First-principles data

According to r²SCAN, Sb<sub>S</sub> (6-fold site) in ScAgS<sub>2</sub> (R3m) (1 in 14) has a net spin magnetization integrated over the cell of 1.001 μB and a maximum local spin moment of 0.198 μB.

At the vdW-DF-cx level, a neutral Ge vacancy in Ge3Si3N8 (R3) (28-atom cell) shows a net spin magnetization integrated over the cell of 3.999 μB and a maximum local spin moment of 0.505 μB.

According to LDA, V<sub>Y</sub> (q = 0) in M'-TaYO<sub>4</sub> (P2/c) (24-atom cell) has a net spin magnetization integrated over the cell of 3 μB and a maximum local spin moment of 0.522 μB.

According to PBE+D4, V<sub>Cl</sub> (q = 0) in demicheleite-(Cl) (BiSCl) (Pnma) (24-atom cell) (remark: doubtful) has a net spin magnetization integrated over the cell of 0.327 μB and a maximum local spin moment of 0.091 μB.

At the PBEsol level, P<sub>O</sub> (next to 1 Cu and 3 Ga) in Ga<sub>2</sub>CuInO<sub>4</sub> (P-6m2) (1 in 16) (remark: doubtful) shows a net spin magnetization integrated over the cell of 0.375 μB and a maximum local spin moment of 0.059 μB.

According to PBE, Ga<sub>Cd</sub> in Al<sub>2</sub>CdTe<sub>4</sub> (I4<sub>1</sub>/amd) (1 in 4) (remark: doubtful) has a net spin magnetization integrated over the cell of 0.385 μB and a maximum local spin moment of 0.067 μB.

According to PBE, V<sub>Ge</sub> (q = 0) (6-fold site) in SnGeSiN<sub>4</sub> (Cm) (28-atom cell) has a net spin magnetization integrated over the cell of 3.961 μB and a maximum local spin moment of 0.410 μB.

At the AM05 level, Hf<sub>Sb</sub> (site 1 of 2) in GeBi<sub>2</sub>Sb<sub>2</sub>Te<sub>7</sub> (P3m1) (1 in 6) (remark: doubtful) shows a net spin magnetization integrated over the cell of 0.324 μB and a maximum local spin moment of 0.061 μB.